First-principles data

| compound | system | method | remark | result |
|---|---|---|---|---|
| amorphous In-Ga-Zn oxide (In:Ga:Zn = 10:1:1) | O atom (bonded to 4 In; 2.78 Å from the defect) at an O vacancy (charge 0; the missing O was bonded to 3 In; nearest metals In at 1.9 Å, In at 2.0 Å, In at 2.3 Å, In at 3.5 Å and In at 3.8 Å) | DFT-r2SCAN | such values missed their lab check; a learned potential made the glass; it may ionize in a larger cell | oxygen-17 quadrupolar coupling C_Q -2.28 MHz; quadrupole asymmetry parameter η 0.76 |
| a-InGaZnO4 obtained at a quenching rate of 270 K ps⁻¹ | O atom (bonded to 1 In, 1 Ga and 2 Zn at 1.87 to 2.20 Å), non-defective cell, melt-quench realization 1 | r2SCAN with semicore states | such values missed their lab check; a learned potential made the glass | oxygen-17 quadrupolar coupling C_Q -2.19 MHz |
| amorphous In-Ga-Zn oxide (In:Ga:Zn = 1:1:4) | O atom (bonded to 1 Ga and 3 Zn; 2.92 Å from the defect) at an O vacancy holding two H (charge 0; as two H on metals; the missing O was bonded to 4 Zn; nearest metals Zn at 1.9 Å, Zn at 2.0 Å, Zn at 2.1 Å, Zn at 2.1 Å and Zn at 3.7 Å) | DFT-r2SCAN | such values missed their lab check; a learned potential made the glass; includes a lasting rearrangement of the glass | oxygen-17 quadrupolar coupling C_Q -1.03 MHz; quadrupole asymmetry parameter η 0.50 |
| am-Ga2O3 | O atom (bonded to 3 Ga; 3.81 Å from the defect) at interstitial H (charge +1; as a hydroxyl; nearest metals Ga at 2.4 Å, Ga at 2.5 Å, Ga at 2.7 Å, Ga at 3.1 Å and Ga at 3.3 Å) | DFT-r2SCAN | such values missed their lab check; a learned potential made the glass; includes a lasting rearrangement of the glass | oxygen-17 quadrupolar coupling C_Q 4.99 MHz; quadrupole asymmetry parameter η 0.64 |
| amorphous In-Ga-Zn oxide (In:Ga:Zn = 2:2:1) | O atom (bonded to 2 In and 1 Ga; 2.62 Å from the defect) at interstitial H (charge +1; as a hydroxyl; nearest metals Ga at 2.3 Å, Zn at 2.5 Å, Zn at 2.9 Å, In at 3.0 Å and In at 3.1 Å) | HSE06 on r2SCAN geometries | such values missed their lab check; a learned potential made the glass | oxygen-17 quadrupolar coupling C_Q -3.67 MHz |
| amorphous In-Ga oxide (In:Ga = 1:5) | O atom (bonded to 1 In and 2 Ga; 3.10 Å from the defect) at interstitial H (charge -1; as a hydroxyl; nearest metals Ga at 2.3 Å, Ga at 2.4 Å, In at 2.6 Å, Ga at 2.8 Å and Ga at 3.0 Å) | LAK on r2SCAN geometries | such values missed their lab check; a learned potential made the glass; metals trap two of the electrons, and in HSE06 such forms are almost never as stable as charge +1 | oxygen-17 quadrupolar coupling C_Q 4.44 MHz |
| amorphous In-Zn oxide (In:Zn = 1:2) | O atom (bonded to 3 In and 1 Zn; 3.14 Å from the defect) at an O vacancy (charge 0; the missing O was bonded to 4 In; nearest metals In at 1.7 Å, In at 1.8 Å, In at 2.5 Å, Zn at 2.9 Å and In at 2.9 Å) | HSE06 on r2SCAN geometries | such values missed their lab check; a learned potential made the glass; includes a lasting rearrangement of the glass | oxygen-17 quadrupolar coupling C_Q 2.61 MHz |
| amorphous In-Ga-Zn oxide (In:Ga:Zn = 4:1:1) | O atom (bonded to 2 In and 1 Ga; to 2 In and 2 Ga without the defect; 2.37 Å from the defect) at interstitial H (charge +1; as a hydroxyl; nearest metals Ga at 2.4 Å, In at 2.7 Å, In at 2.7 Å, Ga at 2.9 Å and Ga at 3.1 Å) | DFT-r2SCAN | such values missed their lab check; a learned potential made the glass | oxygen-17 quadrupolar coupling C_Q 3.03 MHz; quadrupole asymmetry parameter η 0.70 |
| amorphous 3:2:1 indium-gallium-zinc oxide | O atom (bonded to 2 In, 1 Ga and 1 Zn; 3.63 Å from the defect) at interstitial H (charge -1; as H on metal; nearest metals Ga at 1.8 Å, In at 2.0 Å, Zn at 2.4 Å, In at 2.5 Å and Ga at 2.8 Å) | HSE06 on r2SCAN geometries | such values missed their lab check; a learned potential made the glass; usually not the lowest form at this charge; includes a lasting rearrangement of the glass; the sign means little, as η is near 1 | oxygen-17 quadrupolar coupling C_Q -1.82 MHz |
| amorphous InGaO_x (In/Ga = 1/1) | O atom (bonded to 2 In and 1 Ga at 1.91 to 2.04 Å), non-defective cell, melt-quench realization 3 | HSE06 on r2SCAN geometries | such values missed their lab check; a learned potential made the glass | oxygen-17 quadrupolar coupling C_Q 4.18 MHz |
| amorphous In-Ga-Zn oxide (In:Ga:Zn = 3:1:1) | O atom (bonded to 2 In and 1 Zn; 3.77 Å from the defect) at an O vacancy (charge 0; the missing O was bonded to 2 In and 1 Zn; nearest metals In at 1.3 Å, In at 2.2 Å, Zn at 2.8 Å, Ga at 3.2 Å and In at 3.5 Å) | LAK on r2SCAN geometries | such values missed their lab check; a learned potential made the glass; includes a lasting rearrangement of the glass | oxygen-17 quadrupolar coupling C_Q 4.02 MHz |
| amorphous InZnO_x (In/Zn = 1/1) | O atom (bonded to 4 In at 2.14 to 2.36 Å), non-defective cell, melt-quench realization 1 | LAK on r2SCAN geometries | such values missed their lab check; a learned potential made the glass | oxygen-17 quadrupolar coupling C_Q 2.56 MHz |
| amorphous 1:3:6 indium-gallium-zinc oxide | O atom (bonded to 1 Ga and 3 Zn at 1.87 to 2.43 Å), non-defective cell, melt-quench realization 3 | LAK on r2SCAN geometries | such values missed their lab check; a learned potential made the glass | oxygen-17 quadrupolar coupling C_Q 3.35 MHz |
| amorphous 1:1:2 indium-gallium-zinc oxide | O atom (of a hydroxyl; neighbours Zn at 2.03 Å (which has 5 O), Zn at 2.07 Å (4 O), In at 2.48 Å (6 O); H at 0.970 Å; 0.97 Å from the defect) at interstitial H (charge -1; as a hydroxyl; nearest metals Zn at 2.4 Å, Zn at 2.5 Å, Zn at 2.6 Å, In at 2.8 Å and Zn at 3.1 Å) | DFT-r2SCAN | such values missed their lab check; a learned potential made the glass; it may ionize in a larger cell; metals trap two of the electrons, and in HSE06 such forms are almost never as stable as charge +1 | oxygen-17 quadrupolar coupling C_Q -6.35 MHz; quadrupole asymmetry parameter η 0.37 |
| am-In2O3 | O atom (bonded to 4 In; 3.49 Å from the defect) at interstitial H (charge -1; as a hydroxyl; nearest metals In at 2.3 Å, In at 2.6 Å, In at 2.7 Å, In at 2.8 Å and In at 3.0 Å) | DFT-r2SCAN | such values missed their lab check; a learned potential made the glass; it may ionize in a larger cell; metals trap two of the electrons, and in HSE06 such forms are almost never as stable as charge +1; includes a lasting rearrangement of the glass | oxygen-17 quadrupolar coupling C_Q 1.79 MHz; quadrupole asymmetry parameter η 0.49 |
| amorphous GaZnO_x (Ga/Zn = 1/1) | O atom (neighbours Ga at 1.89 Å (which has 4 O), Ga at 1.94 Å (5 O), Zn at 1.99 Å (3 O), Zn at 2.18 Å (4 O); 2.5 Å from the defect) at an O vacancy (charge 0; the missing O was bonded to 1 Ga and 3 Zn; nearest metals Zn at 1.5 Å, Ga at 1.7 Å, Zn at 1.8 Å, Zn at 2.5 Å and Ga at 3.3 Å) | HSE06 on r2SCAN geometries | such values missed their lab check; a learned potential made the glass | oxygen-17 quadrupolar coupling C_Q 2.78 MHz; quadrupole asymmetry parameter η 0.52 |